Computed values

[r2SCAN] substitutional fluorine impurity (F_O) in low-density (5.53 g cm⁻³) amorphous InGaZnO₄, charge -1, as a fluoride ion, with two electrons trapped near it, with F bonded to Ga at 1.98 Å, Zn at 2.07 Å, Zn at 2.43 Å (remark: a learned potential made the glass; in a larger cell the conduction band may take its electrons): highest harmonic wavenumber of the defect with the host atoms frozen = 325 cm^-1, Bader charge q_Bader of that F = -0.80 e